With LDA on r2SCAN+rVV10 geometries, we obtain for a short-circuited TiN(111)/Hf0.5Zr0.5O2(001)/TiN(111) capacitor with a polar Pca2_1 film and Ti-terminated electrodes (8 cation planes thick, ordered alloy, rock-salt TiN strained to fit the film, abrupt single-domain model, polarization counted from cubic fluorite, with 1/6 O removed for each outermost cation at its top interface, polarized away from the top interface) (remark: not checked against measurements; the film became distorted at an interface) an E⊥ in the film (normal to the film plane, negative if opposing P) of -2.5 MV/cm. With r2SCAN+rVV10, we obtain for AlN, layered hexagonal, buckling suppressed by constraint, cation-site dopants Li (4.17%) and Si (8.33%) (stress-free, one quasi-random Al42Si4Li2N48 cell) an effective coordination number (ECN) of Al of 4.7, a mean bond length around Al of 1.940 angstrom, an effective coordination number (ECN) of Si of 4.4, a mean bond length around Si of 1.821 angstrom, an effective coordination number (ECN) of Li of 4.7 and a mean bond length around Li of 2.055 angstrom. With HISS, we obtain for the complex formed by a Sc-on-Si substitution and a vacancy on the Si sublattice in 4H-carborundum [P63mc] (on the quasi-cubic site of Si and the quasi-cubic site of Si, net spin 1 μB at charge 0 and 2 μB at charge -1) (remark: the same atoms are lower as another defect; the spin is unsure; may be a broken-symmetry spin state; such barriers missed their lab check, and real ones can be far lower) a Marcus barrier height for electron trapping at the defect with charge 0 of 1.32 eV and an activation barrier for capture of a hole at charge -1, Marcus model of 0.43 eV. With hybrid DFT (HSE06), we obtain for the complex formed by the H interstitial and the H interstitial in zircon (ZrSiO4) (charge +1, spin 1/2, about C1 symmetry, nucleus: O with 1 Si at 1.61 Å and 2 Zr at 2.17 to 2.20 Å, 2.17 Å from the atom with the most spin) (remark: this charge is never the stable one) an isotropic ¹⁷O hyperfine constant A_iso of 5.12 MHz, a ¹⁷O anisotropic hfi parameter (A∥ − a)/2 of -2.66 MHz, an integrated spin magnetization in the atom's Voronoi volume of 0.049 electrons, a PAW-sphere s spin population of the atom of -0.001 electrons and a Np↑ − Np↓ in the atom's PAW sphere of 0.005 electrons. With HSE06 on r2SCAN geometries, we obtain for an O atom (neighbours Zn at 1.93 Å (which has 4 O), Zn at 1.97 Å (4 O), Zn at 1.98 Å (4 O), Zn at 2.40 Å (4 O); 2.7 Å from the defect) at an O vacancy holding one H (charge +1; as H on metal; the missing O was bonded to 4 Zn; nearest metals Zn at 1.9 Å, Zn at 2.0 Å, Zn at 2.0 Å, Zn at 3.0 Å and Zn at 3.5 Å) in a-InZnO (In:Zn = 1:3) (remark: such values missed their lab check; a learned potential made the glass) a ¹⁷O quadrupole coupling constant (C_Q) of 2.55 MHz and an electric-field-gradient (EFG) asymmetry η of 0.74. Calculations on the band of the Mo-O stretch of O bonded to Mo (one mode per cell) at the reacting site after the step N-H* + MoO2Cl2 → N-MoO2Cl* + HCl on aminated m-HfO2(001) carrying 3.8 μ2-NH2 and 3.8 μ2-OH per nm² (1.1 nm² cell) with DFT (PBEsol) (remark: the product may have lower forms) yield a mean bond distance of the stretching bonds of 1.683 angstrom. With HSE06 ΔSCF on r2SCAN+rVV10 geometries, we obtain for a Zr atom (bonded to 4 O, and to O of the surface) of intact adsorbed Zr(OEt)4 on (101)-oriented α-cristobalite SiO2 with a single-silanol surface concentration of 4.9 × 10¹⁴ cm⁻² (coverage 0.61 per nm²) (remark: not checked against measurements; less sure for a transition metal in a compound) a core-level Zr 3d5/2 binding-energy shift (relative to Zr bonded to 4 O in gaseous Zr(OEt)4) of 0.28 eV. Calculations on the complex formed by substitutional N and substitutional Si in diamond-cubic germanium (at the measured lattice, charge 0, spin 1/2, about Cs symmetry, nucleus: Ge with 4 Ge at 2.45 Å, 6.17 Å from the atom with the most spin, mean of 2 alike) with hybrid DFT (HSE06) (remark: the isotropic part lacks core polarization) yield an isotropic component of the germanium-73 hyperfine tensor of -7.92 MHz and a ⁷³Ge axial hyperfine parameter b (defined by A∥ = a + 2b) of -1.09 MHz. With hybrid DFT (HSE06), we obtain for interstitial O near the interface of amorphous HfO2 on amorphous InGa3Zn2O8 (0.1 Å into the amorphous HfO2 from interface 2, bonded to 1 Hf + 2 O at charge +2, bonded to 2 Hf + 1 In at charge -2) (remark: one site in one model; a metastable level; this method missed its lab check; includes rebonding) a vertical CTL (-1 → 0) referenced to the VBM of a-InGa3Zn2O8 of 0.09 eV, a lattice relaxation energy following the vertical -1 → 0 transition of 2.18 eV and a configuration-coordinate difference ΔQ between the 0 and -1 charge states of 4.7 amu^½ Å. Calculations on EtOH adsorbed on hydroxylated monoclinic ZrO2(-111), with 2.3 terminal OH, 2.3 bridging OH and 2.3 H2O per nm² (coverage 0.75 per nm², intact) with ωB97M-V//r2SCAN+rVV10 (remark: not checked against measurements) yield a ΔE_ads (negative means binding) of -1.24 eV. With hybrid DFT (HSE06), we obtain for a near-interfacial V_Si center in a Si4O5N2-on-Si(001) stack (1.0 Å into the Si from interface 1, at a site bonded to 1 O + 3 Si) (remark: one site in one model; one charge is only metastable; a nearby site is lower; a lower state of another sort isn't counted; this method missed its lab check; includes rebonding) a vertical transition level relative to the Si valence band maximum, q = -1 → 0 of 0.61 eV, a lattice relaxation energy following the vertical -1 → 0 transition of 0.74 eV and a configuration-coordinate difference ΔQ between the 0 and -1 charge states of 4.0 amu^½ Å. Calculations on an antiparallel bilayer of BN sliding from Ab Ba to Ab Cb stacking (sites lettered from the bottom, anions in capitals) with rev-vdW-DF2 (remark: not checked against measurements) yield a peak interlayer shear stress (out of Ab Ba stacking) of 291 MPa.